Calculations on a two-dimensional (2D) nanosheet of Al$_2$S$_2$Se (C2/m) (4 layers) with r²SCAN+D3(BJ) yield a hole effective mass (harmonic mean over directions) of 0.432 m₀. Calculations on Ir substituting for Ru in Ba2LaRuO6 (P-1) (1 in 4) with BLYP (remark: not the ground state; doubtful: the moment doesn't fit the electron count, so bands are partly filled on this k-mesh) yield a computed max. energy gap near E$_F$ of 0.237 eV and a computed HOMO-LUMO energy gap ΔE$_{HL}$ of 0.000 eV. With HSE06, we obtain for In$_4$Ag$_2$PdLa (10$\bar{1}$0) (R$\bar{3}$m) (6.7 Å film) (remark: doubtful: it includes the strain energy of another functional's geometry) a specific surface energy of 0.86 J/m2. With PBEsol, we obtain for TiLiSi$_2$O$_6$ (001) (C2/c) (5.0 Å film) a CBM depth below vacuum of 4.69 eV. With HSE06, we obtain for the (010) surface of SrSbO2Cl (P21/m) (12.5 Å film) a CBM depth below vacuum of 1.64 eV. Calculations on In$_2$Pt$_2$Sr (110) (C2/m) (12.1 Å film) with PBEsol yield a workfunction of 4.20 eV. Calculations on nickel substituting for cobalt (Ni$_{\mathrm{Co}}$) (site 2 of 3) in Co$_2$IrTi$_3$ (P$\bar{3}$m1) (1 in 12) with PBEsol yield an electronic density of states near the Fermi level (within about 0.4 eV) of 0.979 states/eV per atom, a spin polarization near the Fermi level of 11.61 %, a cell spin magnetic moment of 11.82 Bohr magnetons and a max. atomic spin moment m$_s$ of 1.141 Bohr magnetons. Calculations on a neutral Te vacancy (site 2 of 2) in Zn4SSeTe2 (R3m) (32-atom cell) with HSE06 yield an avg. 1NN radial relaxation around the defect (+ outward, − inward) of -0.281 angstrom and a largest atomic shift in the host crystal of 0.532 angstrom. Calculations on Ru$_2$WV$_3$ (010) (Cmmm) (19.1 Å film) with r²SCAN+SOC yield a specific surface energy of 3.09 J/m2. With r²SCAN+rVV10, we obtain for a neutral vacant molybdenum site (Va$_{\mathrm{Mo}}$) (next to 6 Mo and 2 Ti) in Mo$_3$Ti (Cmmm) (36-atom cell) an electronic density of states near the Fermi level (within about 0.4 eV) of 0.881 states/eV per atom. Calculations on the (100) surface of AgCu6 (Immm) (6.6 Å film) with HSE06 (remark: doubtful: it includes the strain energy of another functional's geometry) yield a specific surface energy of 1.32 J/m2. With MS-PBEl, we obtain for Zn$_2$Ir$_2$B (P4/mbm) (remark: doubtful: it includes the strain energy of another functional's geometry) a formation energy per atom of -0.19 eV atom⁻¹. With EV93, we obtain for gold substituting for zinc (Au$_{\mathrm{Zn}}$) (site 2 of 2) in Zn$_2$Hg$_3$CdS$_6$ (P3m1) (1 in 6) a computed max. energy gap near E$_F$ of 0.786 eV and a computed HOMO-LUMO energy gap ΔE$_{HL}$ of 0.000 eV. With mTASK, we obtain for a neutral vacant tantalum site (Va$_{\mathrm{Ta}}$) (site 2 of 2) in ordered Ta$_{0.75}$Nb$_{0.25}$W (Pmmm) (32-atom cell) an electronic density of states near the Fermi level (within about 0.4 eV) of 0.706 states/eV per atom. With HISS, we obtain for a slab cut parallel to the (110) plane of Al$_3$PtCo$_2$ (about 8 Å thick (on the ordered crystal's own axes), with Ru for the outermost Al) (remark: doubtful) a workfunction of 4.92 eV. Calculations on Co$_3$MoW$_2$ (110) (Pmm2) (4.3 Å film) with HSE06 yield a workfunction of 4.72 eV.